DFT results

Task: estimate the SevenNet-l3i5 (machine-learned potential) result for Sn3GeC4 in Amm2, no. 38.
Answer: energy of mixing from GeC and SnC in the P42/mnm structure 40.53 meV/atom

Task: estimate the SevenNet-l3i5 (machine-learned potential) result for SnGe3C4 in Amm2, no. 38.
Answer: energy of mixing from GeC and SnC in the P42/mnm structure 42.02 meV/atom